HfZr7N8 (I4/mmm) was studied in WC, where its density of states N(E) averaged over approximately E_F ± 0.4 eV equals 0.322 states/eV per atom.
A neutral La monovacancy (V_La) in cubic Li2LaAl (Fm-3m) (32 atoms/cell) was studied in GGA-PBE, where its density of states N(E) averaged over approximately E_F ± 0.4 eV equals 0.560 states/eV per atom.
Within GGA-PBE, substitutional Mo (Mo_Ta) in α-tantalum (dopant: Mo, 3.12%) is found to have a density of states N(E) averaged over approximately E_F ± 0.4 eV of 1.253 states/eV per atom.
Within r²SCAN, a neutral S interstitial in Hf9W4S (P63/mmc) (28-atom cell) is found to have a density of states N(E) averaged over approximately E_F ± 0.4 eV of 0.681 states/eV per atom.
A neutral Ca monovacancy (V_Ca) in C15 CaAl2 (Fd-3m) (24 atoms/cell) was studied in LDA, where its density of states N(E) averaged over approximately E_F ± 0.4 eV equals 0.532 states/eV per atom.
rhombohedral ordered Sn0.25Si0.75 (R-3m) was studied in WC, where its density of states N(E) averaged over approximately E_F ± 0.4 eV equals 0.095 states/eV per atom.
Within LDA, tetragonal Fe2Pt8CoNi5 (I-42m) is found to have a density of states N(E) averaged over approximately E_F ± 0.4 eV of 1.150 states/eV per atom, a spin polarization near the Fermi level of -29.37 % and a largest single-site spin moment (m_max) of 2.898 μB.
B9GeAl2Sb12 (Cm) (far pair) was studied in PBE+D3(BJ), where its density of states N(E) averaged over approximately E_F ± 0.4 eV equals 0.163 states/eV per atom.